Q: What does r²SCAN give for a (111)-oriented tetragonal Co<sub>16</sub>OsPt<sub>15</sub> surface (P4/mmm, #123)?
A: The surface energy is 1.83 J/m2.

Task: estimate the r²SCAN result for a (010)-oriented triclinic Hf<sub>2</sub>Ta<sub>4</sub>Rh<sub>7</sub>Sb<sub>6</sub>As surface (P1, #1) (remark: may be polar).
Answer: surface energy 1.68 J/m2